Computed values

r2SCAN + a Boltzmann size-effect model gives PdAl [P213] ((110) top surface, current in that plane and perpendicular to [001], single crystal with fully diffuse surfaces) (remark: not checked against measurements; its bulk resistivity comes from a calculation that missed its lab check; leaves out conduction by topological surface states) a resistivity of a 5 nm wide square wire at 295 K of 51.5 uOhm cm, a resistivity of a 10 nm wide square wire at 295 K of 32.2 uOhm cm and a resistivity of a 20 nm wide square wire at 295 K of 22.2 uOhm cm.

r2SCAN + a Boltzmann size-effect model gives lutetium germanide (LuGe2) [Cmcm] (single-crystalline, (110) top surface, in-plane current with I ⟂ [001], specularity parameter p = 0 at all surfaces) (remark: not checked against measurements; its bulk resistivity comes from a calculation that missed its lab check) a resistivity of a 5 nm wide square wire at 295 K of 95.5 uOhm cm, a resistivity of a 10 nm wide square wire at 295 K of 69.2 uOhm cm and a resistivity of a 20 nm wide square wire at 295 K of 56.3 uOhm cm.

r2SCAN + a Boltzmann size-effect model gives NiAs-type nickel bismuthide [P63/mmc] (single-crystalline, (10-10) top surface, in-plane current with I ⟂ [-12-10], specularity parameter p = 0 at all surfaces) (remark: not checked against measurements; its bulk resistivity comes from a calculation that missed its lab check) a resistivity of a 5 nm wide square wire at 295 K of 39.8 uOhm cm, a resistivity of a 10 nm wide square wire at 295 K of 26.2 uOhm cm and a resistivity of a 20 nm wide square wire at 295 K of 18.9 uOhm cm.

r2SCAN + SOC + a Boltzmann size-effect model predicts that MgAu2Ga [P63/mmc] (averaged over orientations, single crystal with fully diffuse surfaces) (remark: not checked against measurements; its bulk resistivity comes from a calculation that missed its lab check) has a resistivity of a 5 nm wide square wire at 295 K of 47.7 uOhm cm, a resistivity of a 10 nm wide square wire at 295 K of 29.7 uOhm cm, a resistivity of a 20 nm wide square wire at 295 K of 20.5 uOhm cm and a resistivity of a 50 nm wide square wire at 295 K of 15.1 uOhm cm.